First-principles data

BLYP predicts that Fe5Ga in P4/mmm has a net spin moment of 1.78 μ_B/atom.
MACE-MPA-0 (machine-learned potential) predicts that ScTiPbN in P-3m1 (P-3m1 order with 0% unlike pairs) has a mean atomic volume of 16.7 Å³ per atom.